Simulation summary

Compound	Symmetry	Method	Vibrational free energy (50 K) [meV/atom]	Vibrational free energy (100 K) [meV/atom]	Vibrational free energy (200 K) [meV/atom]	Vibrational free energy (298 K) [meV/atom]	Vibrational free energy (600 K) [meV/atom]	Vibrational free energy (1000 K) [meV/atom]
MnCoAl2	P4/mmm	r2SCAN	49	48	38	19	-78	-265
LiAl(PO₄)(OH)	P1̄	r2SCAN	122	121	117	108	52	-72